Within HISS, Al3Y2Si2 [No. 12] ((100) biaxial strain, ε = -3.6%) is found to have a density of states within about 0.2 eV of the Fermi level of 0.237 states/eV per atom. Al3B2N3As2 [No. 160] was studied in DFT-HSE06, where its density of states within about 0.2 eV of the Fermi level equals 0.102 states/eV per atom. La2Ni4InSi3 [P-4m2] (-3% uniaxial strain along [100]) was studied in DFT-PBEsol, where its density of states within about 0.2 eV of the Fermi level equals 0.710 states/eV per atom, its energy relative to the unstrained cell equals 5.732 meV/atom and its uniaxial stress, positive in tension equals -3.352 GPa. MnScGe [No. 62] was studied in DFT-PBEsol (remark: not the ground state), where its Poisson's ratio (Hill average) equals 0.280, its longitudinal speed of sound in a polycrystal equals 5.366 km/s, its transverse speed of sound in a polycrystal equals 2.968 km/s and its elastic Debye temperature equals 392.4 K. Within DFT-HSE06, AgPt4Eu [No. 216] (remark: not the ground state) is found to have a magnetic moment of 1.2 μB/atom. Within DFT-r2SCAN, TaTlCsCl6 [No. 156] ((0001) biaxial strain, ε = -3%) is found to have a density of states within about 0.2 eV of the Fermi level of 1.024 states/eV per atom, an energy relative to the unstrained cell of 8.544 meV/atom and a mean in-plane stress, positive in tension of -1.565 GPa. Within DFT-r2SCAN, Ta4TiAl3 [Fmmm] is found to have a density of states within about 0.2 eV of the Fermi level of 0.831 states/eV per atom. Bi2NiRuTi2 [No. 122] ((001) biaxial strain, ε = -0.8%) was studied in DFT-PBEsol, where its electron effective mass equals 0.90 m_e.